DFT results

Crystal	Space group	Case	Functional	Remark	Result
Ge2 Si1 Ti3 Zr3	P31m	Bi substituting for Ge (BiGe), 1 out of 12	DFT-r2SCAN	-	substitution energy 1.22 eV
K4Ca4AsP3	I4mm	-	DFT-r2SCAN	-	energy of formation -0.98 eV per atom
Cd2 S1 Se1	Pmmn	-	DFT-HSE06	-	computed band gap 0.65 eV
thallium metaphosphate (TlPO₃)	P2₁/c	neutral O vacancy (VO) (site 3 of 3), 40-site supercell	DFT-r2SCAN	-	computed widest gap near the Fermi level 4.126 eV; computed gap between filled and empty levels 4.126 eV
Al4 Ga2 P3 Sb3	P-4m2	neutral Al vacancy (VAl) (site 1 of 2), supercell size: 24 atoms, reference: pure elements	DFT-r2SCAN	-	defect formation energy 3.29 eV
Au2 Ca1 Mg4	P4₂/mnm	neutral Mg vacancy (VMg), supercell size: 28 atoms, reference: pure elements	DFT-r2SCAN	-	defect formation energy 1.28 eV
Ba1 Mg2 S3(010) surface	Immm	5.2 Å thick layer	WC	-	ionization potential 5.18 eV
Au1 Cl1 Fr1 I2	I4/mmm	-	PET-MAD-S 1.6 (machine-learned potential)	-	energy of formation -1.08 eV per atom
lapieite (CuNiSbS₃)	-	(010) surface plane, 11.1 Å thick layer	DFT-HSE06	-	mean distance to the nearest neighbour 2.255 Å; distance between the film's outermost nuclei 9.550 Å; shortest distance between two atoms 2.117 Å
In1 Pd3	Pm-3m	Rh substituting for Pd (RhPd), 1 out of 24	DFT-r2SCAN	-	density of states within about 0.4 eV of the Fermi level 0.739 states/eV per atom
Ga6 P5 Sb1	P3m1	neutral Sb vacancy (VSb), 48-site supercell	DFT-HSE06	doubtful: the moment doesn't fit the electron count, so bands are partly filled on this k-mesh	net spin moment of the cell 0.500 μB; largest spin moment on one atom 0.115 μB
Hg1 Se4 Zn3	P3m1	-	DFT-r2SCAN	-	hole mass (harmonic mean over directions) 0.279 m_e
Ca2Ni6GeC	R-3m	Ag substituting for Ni, 1 in 24	DFT-r2SCAN	-	density of states within about 0.4 eV of the Fermi level 0.500 states/eV per atom
C8 Hf3 Nb1 Ta4	Cm	O substituting for C (OC) (site 2 of 8), 1 out of 24	DFT-HSE06	-	density of states within about 0.4 eV of the Fermi level 0.220 states/eV per atom
B1 Ga5 N6	P-62m	-	RPA@r2SCAN	doubtful: the cell and its end members may not have kept one structure	energy of mixing from BN and GaN in the P-6m2 structure 135.8 meV/atom
RuRh3Co2Al6	P4/mmm	neutral Rh vacancy (next to 8 Al, 2 Co and 4 Rh), 48-atom cell, from the pure elements	r2SCAN+rVV10	doubtful: it includes the strain energy of another functional's geometry	defect formation energy 2.69 eV
Cd4 S5 Te1 Zn2	P3m1	neutral S vacancy (VS) (site 2 of 5), 36-site supercell	DFT (LDA)	-	computed widest gap near the Fermi level 0.245 eV; computed gap between filled and empty levels 0.245 eV
Au5 Sn1 Y6(010) surface	Cmmm	22.8 Å thick layer	DFT-r2SCAN	-	density of states within about 0.2 eV of the Fermi level 0.572 states/eV per atom
Zr2Sn	I4/mmm	-	PET-MAD-S 1.6 (machine-learned potential)	without LO-TO splitting	top optical phonon 183 cm⁻¹
Ag3 Ca4 Mg1	P4/mmm	neutral Ag vacancy (VAg) (site 3 of 3), 32-site supercell	DFT-r2SCAN	-	density of states within about 0.4 eV of the Fermi level 0.706 states/eV per atom
Ge2 Mo1 Si4 Ti2	C222	Sn substituting for Ge (SnGe), 1 out of 8	SevenNet-0 (machine-learned potential)	-	substitution energy 1.05 eV
Rh1 Ru1 Zr4(101) surface	P4/mmm	6.2 Å thick layer	PET-OMAD-S (machine-learned potential)	-	surface energy 1.88 J/m²
Cu4 Si4 Y3	C2/m	Ca substituting for Y (CaY) (12-fold site), 1 out of 9	DFT-r2SCAN	-	density of states within about 0.4 eV of the Fermi level 0.257 states/eV per atom
Eu1 Ir1 Sn2(001) surface	Cmcm	15.0 Å thick layer	HISS	-	net moment 1.76 μB per atom